DFT-HSE06 run on 6H-perovskite Ba₃DyO₉Ru₂ (remark: 4f levels left out) finished: calculated band gap = 1.61 eV